Simulation summary

Formula & Case & Theory & Remark & Result \\
\hline
F-43m phase of BAs with O-for-As substitution at 3.12% of the As positions (doping level 1.1×10²¹ cm⁻³) & periodic array of neutral dopants, at the undoped r2SCAN lattice, second-lowest competing form, site symmetry -43m & r2SCAN & not checked against measurements & energy relative to the preferred form with site symmetry mm2 1.13 eV; mean nearest-neighbor distance of O 1.930 Å; displacement of O from the lattice site 0.00 Å; magnetic moment per dopant 0.92 μB \\
crystalline GaAlAs$_2$ (P-4m2) with 3.4×10²⁰ cm⁻³ of O impurities at 1.56% As-site occupancy & ordered alloy, periodic array of neutral dopants, at the undoped r2SCAN lattice, a competing form, site symmetry m & r2SCAN & not checked against measurements & energy relative to the preferred form with site symmetry mm2 -0.02 eV; mean nearest-neighbor distance of O 2.439 Å; shortest nearest-neighbor distance of O 1.746 Å; longest nearest-neighbor distance of O 3.220 Å; displacement of O from the lattice site 0.81 Å; magnetic moment per dopant 0.99 μB \\